First-principles data

We ran HSE06 on r²SCAN+rVV10 geometries on Sc in place of Al at the 180° domain wall on (10-10) in wurtzite AlN (the zigzag inversion boundary IDB*, charge 0, one defect per 93 Å² of wall, wall moving held flat) (remark: not checked against measurements) and found that its domain-wall step barrier through the defect, easier direction is 3.044 eV, its activation energy for the domain wall to step through the defect (harder direction) is 3.161 eV, its largest overall uphill energy for the domain wall to get past the defect, easier of the two directions is 3.150 eV, its overall energy barrier for the domain wall to pass the defect, harder direction is 3.167 eV and its activation energy for motion of an equal area of pristine domain wall is 3.071 eV.
We ran transition-state theory on rev-vdW-DF2//r²SCAN+rVV10 on tetrakis(dimethylamido)titanium adsorbed on a full inhibitor layer of (dimethylamino)trimethylsilane (bound by SiMe3(NMe2) + H* → SiC3H9* + C2H7N; 3.4 per nm²), less one molecule per cell, on a-TiO₂ with an OH site density of 4.1 sites/nm² (in-plane cell area 1.46 nm², pressure of the gas 10 Pa) (remark: not checked against measurements; one patch of a glass that a learned potential made; with estimated vibrations) and found that its log10(θ) at adsorption-desorption equilibrium for the intact molecule, 250 °C, reactions ignored is -8.8.
When low-density amorphous InGaZnO₄ (mass density 5.53 g/cm³) containing an H_i defect (structure 1, 168 atoms per cell) is calculated with DD-PBE0 + transition-state theory with r²SCAN prefactors (remark: a learned potential made the glass; the activation energy is too high, to judge by measurements), the base-10 logarithm of the defect diffusivity in cm²/s at 100 °C, Fermi energy at the conduction band edge, with trapping at charge -1 is -18.7, the base-10 logarithm of the defect diffusivity in cm²/s at 200 °C, Fermi energy at the conduction band edge, with trapping at charge -1 is -14.7, the base-10 logarithm of the defect diffusivity in cm²/s at 300 °C, Fermi energy at the conduction band edge, with trapping at charge -1 is -12.1 and the base-10 logarithm of the defect diffusivity in cm²/s at 400 °C, Fermi energy at the conduction band edge, with trapping at charge -1 is -10.3.
We ran rev-vdW-DF2 on Ni/Si-terminated NiSi(010) with one Si atom 3.3 Å below the surface replaced by Ge (b < a < c setting) and found that its h_Ge above the clean-surface top atomic plane is -3.28 angstrom, its Ge off-centering distance is 0.05 angstrom, its minimum Ge–Ni interatomic distance is 2.32 angstrom, its minimum Ge–Si interatomic distance is 2.72 angstrom, its QTAIM charge of Ge is 0.24 e and its maximum host-atom displacement Δr_max is 0.09 angstrom.
When the reaction SiCl2(g) → SiCl2* (addition to dangling bonds; the Si atom bridges the two sites) at the two atoms of one dimer (bare Si and bare Si) on otherwise Cl-covered Si(001)-2×1 (2.36 nm² cell) is calculated with r²SCAN+rVV10, the d_Si–Si in the final state (FS), shorter of two bonds formed is 2.33 angstrom and the maximum length of the two newly formed Si-Si bonds in the product state is 2.33 angstrom.
When CH₂C(O)O(ads) on Ru(101̄1) is calculated with optB88-vdW//rev-vdW-DF2 (remark: the same calculation in rev-vdW-DF2 missed its lab check), the formation energy E_f with respect to gaseous CH₄, H₂O and H₂ is 1.26 eV.
We ran DFT-PBEsol on polar orthorhombic (Pca21) HfO₂ with Sc on 3.12% of the cation sites and Nb on 3.12% of the cation sites (zero stress, one Hf₃₀ScNbO₆₄ SQS supercell, coherent switching, oxygen moving across the cation planes, Pbcm pathway) (remark: the same calculation in r2SCAN+rVV10 missed its lab check; real films switch at far lower fields) and found that its intrinsic coercive field from the maximum slope of the switching path, forward is 17.7 MV/cm and its homogeneous-switching coercive field from the path's steepest slope, backward is 17.7 MV/cm.
When Ru replacing Zr in monoclinic zirconium dioxide (space group No. 14) (total magnetic moment 3 μB for q = +1 and 2 μB for q = 0) is calculated with HISS + one-dimensional multiphonon theory with HSE06 coupling (remark: the host also self-traps holes; such values missed their lab check badly, and real capture can be far faster), the hole capture cross section by direct multiphonon emission at room temperature for the defect in charge state 0 is 9.4e-20 cm².
We ran optB88-vdW//rev-vdW-DF2 on the reaction Ru(C6H6)(chd)(g) + 16 Al(CH3)2Cl(g) → RuAl2(s) + 6 AlH(CH3)2(g) + 8 Al(CH3)Cl2(g) + 2 C6H6(g) + C2H2(g) + 10 CH3(g) (chd: 1,3-cyclohexadiene) (remark: this method missed its lab check, putting depositions too far uphill) and found that its ΔE_elec of reaction is 21.84 eV, its Gibbs reaction energy at 200 °C, all gases at 1 bar each is 13.92 eV, its Gibbs reaction energy at 300 °C, all gases at 1 bar each is 12.62 eV and its Gibbs reaction energy at 400 °C, all gases at 1 bar each is 11.31 eV.
When an In atom (bonded to 5 O; 3.71 Å from the defect) at an O vacancy (charge 0; the missing O was bonded to 2 In and 1 Ga; nearest metals In at 1.7 Å, In at 1.8 Å, Ga at 2.4 Å, In at 3.0 Å and Ga at 3.4 Å) in a-In–Ga–Zn–O with cation ratio In:Ga:Zn = 3:2:1 is calculated with DFT-r2SCAN (remark: such values missed their lab check, which had only other elements; a learned potential made the glass), the indium-115 quadrupolar coupling C_Q is -281 MHz and the asymmetry η_Q of the quadrupole coupling tensor is 0.62.
When a surface Ir atom (bonded to 9 Ir, and to N of the adsorbate; 1.2 Å below the adsorbate-free surface's top heavy atom) beside intact adsorbed NH2 on p(2×2)-O/Ir(111) (0.25 ML, fcc hollow) (adsorbed at an areal density of 0.98/nm²) is calculated with PBEsol ΔSCF on r²SCAN+rVV10 geometries, the Fermi-referenced Ir 4f7/2 XPS binding energy calibrated to a single measured peak is 60.55 eV and the ΔBE(Ir 4f7/2) vs. the substrate peak is -0.26 eV.
When the aqueous reaction of water with the SiCN model cluster Si(NH₂)₃-N(CH₃)₂ that breaks the Si–N bond (3 additional explicit water molecules, pure water, associative mechanism) is calculated with B3LYP-D4/C-PCM (remark: this method missed its lab check; ωB97M-V's Si-N barriers are far below those from measured etch rates), the free energy rise between the two structures that determine the ωB97M-V barrier (25 °C) is 54.2 kJ mol⁻¹.